DFT results

crystal	space group	case	functional	result	experiment
ZnSnN2 (zinc tin nitride)	Pmn21, #31	-	SevenNet-l3i5 (machine-learned potential)	volume 14 Å³/atom	-
InGaAl2N4	P3m1, #156	-	SevenNet-l3i5 (machine-learned potential)	K0 164 GPa	-
ordered InSe0.75S0.25	P3m1, #156	-1% isotropic strain within the (0001) plane	PBE+D3(BJ)	lattice constant a 3.955 angstrom; lattice parameter c 16.73 angstrom; density 5.337 g cm⁻³; average nearest-neighbour interatomic distance 2.621 angstrom; shortest Se nearest-neighbour distance 2.641 angstrom; maximum distance from Se to its first-shell neighbors 2.645 angstrom	-
AlGa5P6	Cm, #8	+1% isotropic strain within the (100) plane	HSE06@PBE	theoretical band-gap energy 2.1 eV	-
Mn2TeO6	P42/mnm	-	PBE+U	formation energy per atom -1.8 eV/atom	-
SnMoO5	Amm2	at 5 GPa	PBEsol	maximum distance from Sn to its first-shell neighbors 2.137 angstrom; relative volume change -2.865 %	-
RbCs4Cl3Br2	P4/mmm	-	PBE	formation energy per atom -1.9 eV/atom	-
SrLa3VO8	Cmcm, #63	-	PBE+U	maximum site-projected spin moment 0.000 μB	-
Cd3Hg2Se5	I-4m2	-3.6% biaxial strain in the (110) plane	PBEsol	lattice constant a 4.374 angstrom; lattice parameter c 29.28 angstrom; density 6.744 g cm⁻³; average nearest-neighbour interatomic distance 2.628 angstrom; shortest Se nearest-neighbour distance 2.623 angstrom; maximum distance from Se to its first-shell neighbors 2.644 angstrom	-
15R-zinc(II) sulfide	R3m, #160	-	r2SCAN	total-energy difference E − E_P63mc 0.34 meV atom⁻¹	-
GaS (gallium(II) sulfide)	P63mc, #186	-	LDA	reciprocal of the direction-averaged inverse hole effective mass 0.361 m_0	-
PbZrO3	Amm2	-2.4% uniaxial strain along [100]	r2SCAN	electron effective mass 0.36 m_0	-
HfTiV4H8	I-4, #82	pressurized to 4 GPa	r2SCAN	theoretical band-gap energy 0.0 eV	-
SrTiO3 (strontium titanium oxide)	Amm2, #38	-	PBE	density 4.965 g cm⁻³; average nearest-neighbour interatomic distance 2.057 angstrom; lattice constant a 3.923 angstrom; b-axis length 5.582 angstrom; lattice parameter c 5.603 angstrom; mean bond length between the Sr site and its 5 nearest neighbours 2.716 angstrom	SrTiO3 (Pm-3m): density 5.123 g/cm³ (298 K)
HfZr2TiO8	C222, #21	-	HSEsol	theoretical minimum direct energy gap 4.572 eV	-
IrPt3Si4	Pm	+4.5% shear strain between [001] and [010]	PBE	average nearest-neighbour interatomic distance 2.416 angstrom; shortest Pt nearest-neighbour distance 2.414 angstrom; maximum distance from Pt to its first-shell neighbors 3.010 angstrom	-
Pt2Si3C3Sn2	P3m1, #156	-	rVV10	electronic DOS in a window of about ±0.2 eV centered on the Fermi energy 0.286 states/eV per atom	-
HfC (hafnium monocarbide)	P63mc, #186	-1.5% isotropic strain within the (0001) plane	r2SCAN	volume 16 Å³/atom	-
ordered W0.5Mo0.5S2	R3m, #160	+2.4% isotropic strain within the (0001) plane	PBE+D3(BJ)	volume 18 Å³/atom	-
Bi4Ti3O12 (bismuth titanate)	C2/m, #12	pressurized to 12 GPa	optB88-vdW	reciprocal of the direction-averaged inverse hole effective mass 1.587 m_0	-
SnSi3O8	P2/m	-1.6% biaxial strain in the (001) plane	PBEsol	maximum distance from Si to its first-shell neighbors 1.811 angstrom; strain along the (001) plane normal 1.616 %	-
TiSi2 (titanium disilicide)	Fm-3m, #225	-	vdW-DF-cx	net magnetization 0.0 μ_B/atom	-
Cd2SiO4 (cadmium orthosilicate)	Pbam, #55	-	PBE	volume 11 Å³/atom	-
MgCd2ZnO4	P3m1, #156	-	PBE	lattice constant a 3.440 angstrom; lattice parameter c 11.39 angstrom; density 5.385 g cm⁻³; average nearest-neighbour interatomic distance 2.048 angstrom; shortest Mg nearest-neighbour distance 1.965 angstrom; maximum distance from Mg to its first-shell neighbors 2.063 angstrom	-